DFT results

Within r2SCAN+rVV10, a film of Hf2Te(001) on TaN(10-11) [P-62m] is found to have a work of separation of 1.74 J/m², a shortest distance across of 2.23 Å and a contact potential of -0.63 eV.

Within r2SCAN+rVV10, a film of AlAs(110) on Ge3N4(10-10) is found to have a work of separation of 2.10 J/m², a shortest distance across of 1.83 Å and an interface dipole of 0.45 eV.

a film of AgCoO2(10-10) on BeTe(110) was studied in r2SCAN+rVV10, where its work of separation equals 0.95 J/m², its shortest distance across equals 1.57 Å and its interface dipole equals -0.26 eV.

a film of hexagonal CuAlO2(10-10) on GeS(100) was studied in r2SCAN+rVV10, where its work of separation equals 0.42 J/m², its shortest distance across equals 2.75 Å and its interface dipole equals -0.07 eV.